Simulation summary

1. CuAl₂ (copper dialuminide) (space group I4/mcm, #140), suspended (110)-oriented film, 0.99 nm in thickness,, ordered nitrogen adsorption at 4.9 atoms/nm² on the upper face of a slab of 9 atomic planes, each side ending in Al initially 1.35 Å from the Al plane beneath, conduction along [11̄1̄] at 300 K: DFT (r2SCAN) (remark: not checked against measurements) ballistic conductance divided by width (G_b/W) 6.89 G₀/nm, Sharvin conductance per unit area 0.540 ×10¹⁵ S/m², bulk-normalized ballistic conductance per area 0.565, electrical conductivity normalized to the bulk value for the same constant relaxation time 0.327, fraction of the adsorbate-free film's ballistic conductance along the same lattice direction 0.577
2. Al₃Sc (scandium trialuminide) (space group Pm3̄m, #221), suspended (110)-oriented film, 0.43 nm in thickness,, conduction along [11̄0] at 300 K, 3 layers of atoms, each face ending in aluminum: PBEsol on rescaled r2SCAN geometries (remark: not checked against measurements; functionals differ widely on its moments) width-normalised ballistic conductance for a chemical potential shift of -0.2 eV 3.82 G₀/nm, width-normalised ballistic conductance for a chemical potential shift of -0.1 eV 3.75 G₀/nm, width-normalised ballistic conductance for a chemical potential shift of +0.1 eV 2.83 G₀/nm, width-normalised ballistic conductance for a chemical potential shift of +0.2 eV 2.63 G₀/nm
3. RuAl (space group Pm-3m), free-standing 0.43 nm thick (111) film, 5 atomic layers, both faces Al-terminated, 300 K, current along [1-21]: PBEsol on rescaled r2SCAN geometries (remark: not checked against measurements; functionals differ widely on its moments) width-normalised ballistic conductance for a chemical potential shift of -0.2 eV 4.56 G₀/nm, width-normalised ballistic conductance for a chemical potential shift of -0.1 eV 4.23 G₀/nm, width-normalised ballistic conductance for a chemical potential shift of +0.1 eV 5.23 G₀/nm, width-normalised ballistic conductance for a chemical potential shift of +0.2 eV 5.61 G₀/nm
4. Cu (copper) (space group Fm3̄m, #225), suspended (111)-oriented film, 3.1 nm in thickness,, 15 layers of atoms, upper face decorated with ordered fluorine adatoms (9 nm⁻²), J ∥ [101̄], T = 300 K: RPBE on rescaled r2SCAN geometries (remark: not checked against measurements) ballistic conductance divided by width (G_b/W) 36.5 G₀/nm, Sharvin conductance per unit area 0.889 ×10¹⁵ S/m², bulk-normalized ballistic conductance per area 0.795, electrical conductivity normalized to the bulk value for the same constant relaxation time 0.647, fraction of the adsorbate-free film's ballistic conductance along the same lattice direction 0.802
5. NiAl (space group Pm-3m), free-standing 3.04 nm thick (110) film, 15 atomic layers, with 8.6 N atoms/nm² adsorbed in an ordered layer on the top face, 300 K, current along [1-10]: DFT (r2SCAN) (remark: not checked against measurements; the adsorbed layer is unstable against desorbing as molecules) ballistic conductance divided by width (G_b/W) 23.6 G₀/nm, Sharvin conductance per unit area 0.602 ×10¹⁵ S/m², bulk-normalized ballistic conductance per area 0.585, electrical conductivity normalized to the bulk value for the same constant relaxation time 0.414, fraction of the adsorbate-free film's ballistic conductance along the same lattice direction 0.673
6. Ir (iridium) (space group Fm3̄m, #225), suspended (100)-oriented film, 3.08 nm in thickness,, 16-monolayer film, J ∥ [001], 300 K: PBEsol on rescaled r2SCAN geometries (remark: not checked against measurements) width-normalised ballistic conductance for a chemical potential shift of -0.2 eV 66.5 G₀/nm, width-normalised ballistic conductance for a chemical potential shift of -0.1 eV 68.1 G₀/nm, width-normalised ballistic conductance for a chemical potential shift of +0.1 eV 70.6 G₀/nm, width-normalised ballistic conductance for a chemical potential shift of +0.2 eV 70.0 G₀/nm
7. TiSi₂ (titanium disilicide) (space group Cmcm, #63), suspended (110)-oriented film, 0.46 nm in thickness,, 8 atomic planes thick, silicon outermost on each side, initially 0.40 Å from the silicon plane beneath, conduction along [001] at 300 K: RPBE on rescaled r2SCAN geometries (remark: not checked against measurements) ballistic conductance divided by width (G_b/W) 4.29 G₀/nm, Sharvin conductance per unit area 0.723 ×10¹⁵ S/m², bulk-normalized ballistic conductance per area 1.98, electrical conductivity normalized to the bulk value for the same constant relaxation time 1.46
8. NiSi (nickel monosilicide) (space group Pnma, #62), suspended (100)-oriented film, 0.77 nm in thickness,, 12-atomic-layer slab, both surfaces Si-terminated, unrelaxed spacing of 0.87 Å to the subsurface Ni layer, ordered F adlayer (5.4 atoms/nm²) on the top surface, T = 300 K, transport along [010]: DFT (r2SCAN) (remark: not checked against measurements) ballistic conductance divided by width (G_b/W) 5.89 G₀/nm, Sharvin conductance per unit area 0.595 ×10¹⁵ S/m², bulk-normalized ballistic conductance per area 1.05, electrical conductivity normalized to the bulk value for the same constant relaxation time 0.641, fraction of the adsorbate-free film's ballistic conductance along the same lattice direction 0.910